Calculated properties

Rb2YbCdAs2 [P-4m2, tetragonal]
functional: r2SCAN+rVV10
bulk over shear modulus: 1.87
longitudinal sound speed: 2.97 km/s
transverse sound speed: 1.66 km/s
mean sound speed: 1.85 km/s
Debye temperature: 176 K
minimum lattice thermal conductivity: 0.36 W/(m K)

Ti3Pd4P4 [Pm, monoclinic]
functional: r2SCAN
remark: metallic, and in good metals electrons carry most of the heat
bulk over shear modulus: 2.39
longitudinal sound speed: 5.97 km/s
transverse sound speed: 3.09 km/s
mean sound speed: 3.46 km/s
Debye temperature: 415 K
minimum lattice thermal conductivity: 1.1 W/(m K)